At the r2SCAN+D3(BJ)-ATM level, the (110) surface of Sc4InN5 (I4/mmm) (9.1 Å film) shows an E_vac − E_CBM of 2.70 eV.

At the HSE06@PBE level, a (100)-oriented surface of lithium beryllium arsenide LiBeAs (P4/nmm, No. 129) (thickness t = 7.5 Å) shows a theoretical minimum direct band gap of 2.169 eV.